Calculations on Ti3P-type Ta3Ge with r²SCAN yield an average Bader volume of Ta of 16.9 Å^3 and an average Bader volume of Ge of 18.2 Å^3.

Calculations on tetragonal CaNi2SiP [I4mm, No. 107] with r²SCAN yield an absolute value of eQV_zz/h at the nickel nucleus of 4.17 MHz, a highest Ni NQR frequency of 2.10 MHz, a Si-site Vzz of 2.91 ×10²¹ V/m², a η of the EFG at Si of 0.00, a P-site Vzz of 4.13 ×10²¹ V/m² and a η of the EFG at P of 0.00.

With r²SCAN, we obtain for monoclinic ZrTi2Pd8 [C2/m, No. 12] an absolute value of eQV_zz/h at the titanium nucleus of 2.12 MHz and a highest Ti NQR frequency of 0.441 MHz.

With r²SCAN, we obtain for monoclinic NaCr3S5 [C2/m, No. 12] a mean atomic volume of 18.6 A^3/atom.

Calculations on K2FeMo2O8·2H2O [P-1] with r2SCAN+U yield a ⟨q_Bader⟩(K) of 0.89 e, a ⟨q_Bader⟩(Fe) of 1.55 e, a ⟨q_Bader⟩(Mo) of 2.73 e, a ⟨q_Bader⟩(O) of -1.13 e and a ⟨q_Bader⟩(H) of 0.63 e.

With r²SCAN, we obtain for Na3AgF7 [Cm] a density of states effective mass for electrons of 4.5 mₑ, an electron effective density of states (Nc) at 300 K of 2.4e+20 per cm³, a separation between the lowest conduction band and the next one of the same spin of 0.24 eV, a m*_DOS,h of 21 mₑ, a Nv at 300 K of 2.4e+21 per cm³ and an energy offset ΔE to the next same-spin valence band of 0.08 eV.

Calculations on monoclinic C5H3NO5 [C2/c, No. 15] with r2SCAN+rVV10 shifted to the HSE06 gap yield an energy at which direct absorption first reaches 1 per micrometre of 3.30 eV, a calculated onset energy in excess of the band gap Eg of 0.00 eV, an energy at which direct absorption first reaches 10 per micrometre of 3.32 eV, a direct absorption coefficient at 589 nm of 0.00 per μm and a theoretical maximum power conversion efficiency of a 0.5 μm thick solar cell from direct absorption of 2.3 %.

With r²SCAN, we obtain for monoclinic Hf4Co2AsP [Pm, No. 6] an imaginary part of the dielectric constant due to interband transitions at 0.5 eV of 47, an imaginary part of the dielectric constant due to interband transitions at 0.75 eV of 33, an imaginary part of the dielectric constant due to interband transitions at 1 eV of 31, an imaginary part of the dielectric constant due to interband transitions at 1.25 eV of 25, an imaginary part of the dielectric constant due to interband transitions at 1.5 eV of 20 and an imaginary part of the dielectric constant due to interband transitions at 2 eV of 16.

With r²SCAN, we obtain for orthorhombic K2Te2O7 [Imma, No. 74] an effective mass of holes in the b direction of 1.6 mₑ, a mh* (∥ c) of 2.2 mₑ and a hole effective mass along the a axis of 4.8 mₑ.

With r2SCAN+U, we obtain for Ca3Cr2Si4O14 [C2/c] a mean atomic volume of 11.6 A^3/atom.

With r2SCAN+rVV10, we obtain for trigonal KBiGeTe3 [P3m1, No. 156] a K-site Vzz of -1.14 ×10²¹ V/m², a η of the EFG at K of 0.00, an absolute value of eQV_zz/h at the potassium nucleus of 1.66 MHz, a highest K NQR frequency of 0.828 MHz, a Bi-site Vzz of 4.21 ×10²¹ V/m² and a η of the EFG at Bi of 0.00.

With r2SCAN+SOC, we obtain for hexagonal Zr2Fe3Si [P6_3/mmc, No. 194] a total spin magnetisation (μ₀M_spin) of 0.59 T.